## reconstructed clean β-Si₃N₄(0001) surface after adsorption of 4.7 HF molecules per nm², removal of one surface atom as SiF4(g), 1.50 nm² cell
RPBE//r2SCAN+rVV10 results
remark: not checked against measurements; a rebuilt layer, which a real surface needn't reach; an upper bound
removal energy at the easiest site found, with any ligands taken from the surface: 7.21 eV

## rearranged form of fluorinated monoclinic HfO2(-111), with F, after adsorbing 4.6 HF per nm², removal of one surface atom as HfF4(g), 1.31 nm² cell
rev-vdW-DF2//r2SCAN+rVV10 results
remark: not checked against measurements; a rebuilt layer, which a real surface needn't reach; an upper bound
removal energy at the easiest site found, with any ligands taken from the surface: 1.62 eV

## clean Ru(10-10) surface after uptake of 17.4 F atoms/nm², removal of one surface atom as RuF5(g), 0.92 nm² cell
r2SCAN+rVV10 results
remark: not checked against measurements; a rebuilt layer, which a real surface needn't reach; an upper bound; its electronic state is in doubt; r2SCAN+rVV10's magnetism here may be an artefact
removal energy at the easiest site found, with any ligands taken from the surface: 2.18 eV

## hydroxylated α-Al2O3(1-102), with 4.1 terminal OH and 4.1 bridging OH per nm², after adsorbing 6.6 HF per nm², removal of one surface atom as AlF3(g), 1.22 nm² cell
HSE06//r2SCAN+rVV10 results
remark: not checked against measurements; a rebuilt layer, which a real surface needn't reach; an upper bound; the starting surface has a lower form
removal energy at the easiest site found, with any ligands taken from the surface: 4.60 eV

## clean Ag(111) surface after uptake of 13.9 N atoms/nm², removal of one surface atom as Ag(g), 0.86 nm² cell
rev-vdW-DF2//r2SCAN+rVV10 results
remark: not checked against measurements; a rebuilt layer, which a real surface needn't reach; an upper bound; the slab may be too thin
removal energy at the easiest site found, with any ligands taken from the surface: 3.56 eV

## HBr/GaAs(110) (0.7 molecules nm⁻² adsorbed on the clean surface), removal of one surface atom as GaBr(g), 1.35 nm² cell
RPBE//r2SCAN+rVV10 results
remark: not checked against measurements; an upper bound
removal energy at the easiest site found, with any ligands taken from the surface: 1.44 eV

## clean Rh(111) surface after uptake of 8.0 Br atoms/nm², removal of one surface atom as RhBr3(g), 0.75 nm² cell
rev-vdW-DF2//r2SCAN+rVV10 results
remark: not checked against measurements; an upper bound; r2SCAN+rVV10's magnetism here may be an artefact
removal energy at the easiest site found, with any ligands taken from the surface: 5.04 eV

## rearranged bare C54-TiSi₂(001) carrying 23.0 adsorbed O per nm², removal of one surface atom as TiO2(g), 1.57 nm² cell
r2SCAN+rVV10 results
remark: not checked against measurements; a rebuilt layer, which a real surface needn't reach; an upper bound
removal energy at the easiest site found, with any ligands taken from the surface: 10.13 eV

## pristine p(2×2)-reconstructed Si₀.₅Ge₀.₅(100) slab with tilted dimers after H adsorption at 3.3 per nm², removal of one surface atom as GeH4(g), 1.23 nm² cell
rev-vdW-DF2//r2SCAN+rVV10 results
remark: not checked against measurements; an upper bound; one random arrangement of the alloy
removal energy at the easiest site found, with any ligands taken from the surface: 4.29 eV

## (2×1)-reconstructed Ge(100) with one H on every dimer atom after H→Cl exchange of 6.3 per nm², removal of one surface atom as GeCl(g), 1.28 nm² cell
HSE06//r2SCAN+rVV10 results
remark: not checked against measurements; an upper bound
removal energy at the easiest site found, with any ligands taken from the surface: 4.50 eV

## initially bare RuAl(110), after adsorbing 12.0 O per nm², removal of one surface atom as RuO4(g), 1.00 nm² cell
RPBE//r2SCAN+rVV10 results
remark: not checked against measurements; a rebuilt layer, which a real surface needn't reach; an upper bound; r2SCAN+rVV10's magnetism here may be an artefact
removal energy at the easiest site found, with any ligands taken from the surface: 16.61 eV

## GaN(10-10), with one OH on each top Ga and one H on each top N, after adsorbing 4.1 HF per nm², removal of one surface atom as NH3(g), 0.99 nm² cell
HSE06//r2SCAN+rVV10 results
remark: not checked against measurements; a rebuilt layer, which a real surface needn't reach; an upper bound
removal energy at the easiest site found, with any ligands taken from the surface: 0.51 eV

## clean Au(111) surface after uptake of 6.9 Cl atoms/nm², removal of one surface atom as AuCl(g), 0.87 nm² cell
RPBE//r2SCAN+rVV10 results
remark: not checked against measurements; a rebuilt layer, which a real surface needn't reach; an upper bound
removal energy at the easiest site found, with any ligands taken from the surface: 1.48 eV

## diamond(100)-(2×1), with one H on each dimer atom, after replacing 15.8 H per nm² by Br, removal of one surface atom as CBr4(g), 1.01 nm² cell
HSE06//r2SCAN+rVV10 results
remark: not checked against measurements; a rebuilt layer, which a real surface needn't reach; an upper bound
removal energy at the easiest site found, with any ligands taken from the surface: 1.29 eV

## hydroxylated m-ZrO₂ (001) surface, bridging OH density 7.5 nm⁻², following replacement of 7.5 OH nm⁻² by F, removal of one surface atom as ZrF4(g), 1.07 nm² cell
HSE06//r2SCAN+rVV10 results
remark: not checked against measurements; an upper bound
removal energy at the easiest site found, with any ligands taken from the surface: 5.01 eV

## H/4H-SiC(11-20) at 11.2 H per nm², starting from the bare surface, removal of one surface atom as CH4(g), 1.07 nm² cell
r2SCAN+rVV10 results
remark: not checked against measurements; an upper bound
removal energy at the easiest site found, with any ligands taken from the surface: 4.76 eV

## clean ZrN(100) surface after uptake of 19.1 O atoms/nm², removal of one surface atom as ZrO2(g), 0.84 nm² cell
RPBE//r2SCAN+rVV10 results
remark: not checked against measurements; a rebuilt layer, which a real surface needn't reach; an upper bound; the slab may be too thin
removal energy at the easiest site found, with any ligands taken from the surface: 6.49 eV

## clean W(100) surface after uptake of 10.0 F atoms/nm², removal of one surface atom as WF6(g), 0.80 nm² cell
RPBE//r2SCAN+rVV10 results
remark: not checked against measurements; an upper bound; r2SCAN+rVV10's magnetism here may be an artefact
removal energy at the easiest site found, with any ligands taken from the surface: 6.96 eV

## HF-treated amorphous InGaZnO₄ (bare before treatment, 3.4 HF/nm² adsorbed), removal of one surface atom as InF3(g), 1.16 nm² cell
r2SCAN+rVV10 results
remark: not checked against measurements; a rebuilt layer, which a real surface needn't reach; an upper bound; one patch of a glass that a learned potential made
removal energy at the easiest site found, with any ligands taken from the surface: 6.29 eV

## hydroxylated (010) face of beta-Ga₂O₃, bearing 5.8 terminal and 5.8 bridging OH per square nanometer, onto which 2.9 HF per square nanometer have been adsorbed, removal of one surface atom as H2O(g), 1.37 nm² cell
RPBE//r2SCAN+rVV10 results
remark: not checked against measurements; an upper bound; the starting surface has a lower form
removal energy at the easiest site found, with any ligands taken from the surface: 0.28 eV

## clean Pd(111) surface after uptake of 7.6 Br atoms/nm², removal of one surface atom as PdBr2(g), 0.79 nm² cell
rev-vdW-DF2//r2SCAN+rVV10 results
remark: not checked against measurements; a rebuilt layer, which a real surface needn't reach; an upper bound; its electronic state is in doubt; r2SCAN+rVV10's magnetism here may be an artefact
removal energy at the easiest site found, with any ligands taken from the surface: 2.74 eV

## clean Ta(110) surface after uptake of 13.0 Cl atoms/nm², removal of one surface atom as TaCl3(g), 0.92 nm² cell
r2SCAN+rVV10 results
remark: not checked against measurements; an upper bound
removal energy at the easiest site found, with any ligands taken from the surface: 2.74 eV

## anatase TiO₂(101), fluorinated (5.2 terminal + 5.2 bridging F nm⁻²), with 2.6 O nm⁻² each exchanged for 2 F, removal of one surface atom as TiF4(g), 1.16 nm² cell
RPBE//r2SCAN+rVV10 results
remark: not checked against measurements; a rebuilt layer, which a real surface needn't reach; an upper bound
removal energy at the easiest site found, with any ligands taken from the surface: 0.02 eV

## reconstructed hydroxylated hexagonal La₂O₃(0001) with OH groups after adsorption of 6.7 HCl/nm², removal of one surface atom as H2O(g), 1.20 nm² cell
r2SCAN+rVV10 results
remark: not checked against measurements; a rebuilt layer, which a real surface needn't reach; an upper bound
removal energy at the easiest site found, with any ligands taken from the surface: 1.83 eV